DFT (r2SCAN) run on AgCl in P63/mmc finished: calculated energy gap = 1.44 eV [measured: AgCl (NaCl-type, Fm-3m): band gap 3.25 eV (single crystal, indirect, optical absorption)]
DFT (r2SCAN) run on rhombohedral IrV2C in R3m, rhombohedral, under uniaxial strain of +1% in the [11-20] direction finished: average transverse strain = -0.240 %